Simulation summary

Calculations on inverse spinel Mg2SnO4 (space group No. 74) (+4.5% shear strain between [010] and [001]) with LAK yield a conduction-band effective mass of 0.32 m_0.
With SevenNet-l3i5 (machine-learned potential), we obtain for orthorhombic KScZr2O6 (space group No. 38) (remark: without LO-TO splitting) a highest phonon wavenumber at q = 0 (without LO–TO splitting) of 759 cm⁻¹.
With DFT (LDA), we obtain for trigonal ScAl7N8 (space group No. 156) a theoretical lowest direct band-gap energy E_dir of 2.952 eV.
Calculations on trigonal NiPt3Al6 (space group No. 156) with DFT-PBE yield a N(E) within ~0.2 eV of EF of 0.191 states/eV per atom.
With SCAN, we obtain for monoclinic Hf2CN (space group No. 5) a N(E) within ~0.4 eV of EF of 0.217 states/eV per atom.
Calculations on MnP-type PtGe (-1% uniaxial strain along [010]) with DFT-PBEsol yield a N(E) within ~0.2 eV of EF of 0.242 states/eV per atom, a strain energy per atom of 0.365 meV per atom and a uniaxial stress (+ tensile, − compressive) of -0.969 GPa.
Calculations on monoclinic InScN2 (space group No. 8) with PET-OMAD-S (machine-learned potential) yield a GH of 40.24 GPa and a VRH-averaged elastic modulus E of 109.6 GPa.
Calculations on hexagonal PrH3O3 with HSEsol yield a theoretical energy gap of 4.27 eV.
With DFT-PBE, we obtain for ErCoTl4 (space group Cmcm) (remark: 4f levels left out) a theoretical lowest unoccupied minus highest occupied band energy on the Brillouin-zone sampling grid (can exceed the band gap, 0 if smaller than 0.1 eV) of 0.00 eV.
With PET-OMAD-S+D3(BJ) (machine-learned potential), we obtain for tetragonal SnBiSbS4 (space group No. 119) a formation energy of -0.41 eV/atom.
Calculations on monoclinic Si6C5Ge (space group No. 8) (-3% biaxial strain in the (010) plane) with PET-OMAD-S (machine-learned potential) yield a strain energy per atom of 30.36 meV per atom and a half-trace of the in-plane stress tensor (compression negative) of -14.12 GPa.
Calculations on hexagonal LiFe6In3Sb3 (space group No. 187) with DFT-PBE yield a N(E) within ~0.4 eV of EF of 0.663 states/eV per atom, a spin polarization near the Fermi level of -32.69 % and a largest on-site spin moment of 2.246 μ_B.
Calculations on tetragonal ScNbO4 (space group No. 115) (on the lattice of YNbO4) with DFT-PBEsol yield an average nearest-neighbour interatomic distance of 2.021 Å and a mean distance between the scandium site and the 4 closest atoms of 2.066 Å.
With WC, we obtain for rhombohedral YSc2Al2N5 (space group No. 160) (R3m order with 10% unlike pairs) (remark: doubtful: it includes the strain energy of another functional's geometry) an E − E(R3m order, 20% unlike pairs) of 3.206 meV per atom.
With DFT (LDA), we obtain for tetragonal Na6BiAs (space group No. 123) (remark: doubtful) a GH of 12.60 GPa, a VRH-averaged elastic modulus E of 32.54 GPa, a single-crystal elastic constant C11 of 50.65 GPa, a single-crystal elastic constant C12 of 3.73 GPa, a single-crystal elastic constant C13 of 23.37 GPa and a single-crystal elastic constant C33 of 31.73 GPa.
With DFT (LDA), we obtain for trigonal VS2 (space group No. 164) a volume per atom of 15.5 Å^3/atom.
Calculations on cubic Ni (space group No. 225) with DFT-PBE yield an elastic Debye temperature θD of 484.0 K. In the lab, Ni (Fm-3m) shows a Debye temperature of 450 K (fcc).
With PBE+U, we obtain for Cs3LuV2O8 (space group P-3m1) a net magnetization of 0.00 μ_B/atom.
Calculations on orthorhombic Pb3Sn3STe5 (space group No. 47) (+0.75% uniaxial strain along [001]) with PET-OMAD-S (machine-learned potential) yield a volume per atom of 31.2 Å^3/atom.
Calculations on trigonal Nb6WC2N5 (space group No. 156) (+0.5% biaxial strain in the (0001) plane) with PW91 yield a N(E) within ~0.4 eV of EF of 0.295 states/eV per atom.
Calculations on HgMg2SeTe2 (space group I-4m2) (on the lattice of HgCd2SeTe2) with HSE03 yield a theoretical lowest direct band-gap energy E_dir of 1.144 eV.
With rev-vdW-DF2, we obtain for monoclinic Ge4S2SeTe (space group No. 6) a lattice parameter along the a axis of 4.287 Å, a b lattice parameter of 3.911 Å, a unit cell dimension c of 11.39 Å, a ρ_calc of 4.951 g/cm^3, an average nearest-neighbour interatomic distance of 2.534 Å and a ∠(a, c) of the conventional cell of 99.80 degrees.
Calculations on cubic Li3Sb (space group No. 225) (on the lattice of Li3Bi) with DFT-PBEsol yield an average nearest-neighbour interatomic distance of 2.877 Å and a mean distance between the antimony site and the 8 closest atoms of 2.877 Å.
Calculations on TiNbGe2Si2 (space group C2) (-1.6% biaxial strain in the (100) plane) with DFT-PBEsol yield a N(E) within ~0.2 eV of EF of 0.280 states/eV per atom.
With DFT-PBEsol, we obtain for orthorhombic Ti4VCN4 (space group No. 71) (+0.8% biaxial strain in the (001) plane) a volume per atom of 9.3 Å^3/atom.
With PET-MAD-S 1.6 (machine-learned potential), we obtain for orthorhombic Ti2W5 (space group No. 69) (-0.75% uniaxial strain along [001]) a strain energy per atom of 0.631 meV per atom and a uniaxial stress (+ tensile, − compressive) of -1.665 GPa.
With vdW-DF-C09, we obtain for rhombohedral Sb10Te3 (space group No. 166) a formation energy of -0.05 eV/atom.
With DFT-PBEsol, we obtain for cubic CoMo (space group No. 221) (remark: not the ground state) a N(E) within ~0.2 eV of EF of 1.671 states/eV per atom, a spin polarization near the Fermi level of -27.62 %, a single-crystal elastic constant C11 of 158.0 GPa, a single-crystal elastic constant C12 of 297.8 GPa, a single-crystal elastic constant C44 of 111.8 GPa and a largest on-site spin moment of 1.495 μ_B.
With mBJ, we obtain for Hf2TiO6 (space group Immm) (at 8 GPa) a theoretical lowest direct band-gap energy E_dir of 3.111 eV.
Calculations on cuprite (Cu2O) (+2.4% biaxial strain in the (111) plane, other dimensions held) with DFT-PBE yield a strain energy per atom of 9.768 meV per atom and a half-trace of the in-plane stress tensor (compression negative) of 4.921 GPa.
With GW (G0W0@PBE), we obtain for tetragonal ZrO2 a theoretical lowest direct band-gap energy E_dir of 5.609 eV. As measured, ZrO2 (tetragonal, P42/nmc) has a smallest direct gap of 5.87 eV (film, nanostructure, 5 nm layers in Al2O3 nanolaminate, Al2O3 absorption subtracted, optical transmission and reflection).
Calculations on trigonal SnGe3 (space group No. 164) (+4.5% biaxial strain in the (0001) plane) with PET-OMAD-S (machine-learned potential) yield a strain energy per atom of 33.06 meV per atom and a half-trace of the in-plane stress tensor (compression negative) of 4.290 GPa.